DFT results

Q: What does one-shot HSE06 on r²SCAN+rVV10 orbitals and geometries give for a Pca2_1 HfO2 (011) slab in vacuum (8 cation layers) (c as the polar axis, biaxial strain of +3%, OH⁻/H⁺ adsorbed on the positive/negative polar surfaces, 1 each per 39 Å²) (remark: this method missed its lab check; sensitive to the arrangement of H; the k-mesh can miss a band edge)?
A: The ionisation energy I from bulk Ev at the surface with positive bound charge is 8.34 eV and the ionisation energy I from bulk Ev at the surface with negative bound charge is 6.53 eV.

Q: What does r²SCAN+rVV10 give for a free-standing (001) film of 6 cation layers cut from polar orthorhombic (Pca21) Hf0.5Zr0.5O2 (polar axis c, Hf and Zr in alternate planes, with 2 × (F⁻ added on the positive face and O replaced by F on the negative face) per 26 Å² cell, faces named by its polarization as cut) (remark: not checked against measurements; the film left that phase as it relaxed, and what it became depends on the search; the k-mesh can miss a band edge)?
A: The ionization potential E_vac − E_VBM at the positively polarized surface is 7.64 eV, the IP on the negative side of the polarization is 7.64 eV, the P+ surface electron affinity is 3.33 eV, the Eea (negatively polarised face) is 3.33 eV and the theoretical VBM–CBM gap (counting any surface states) is 4.3 eV.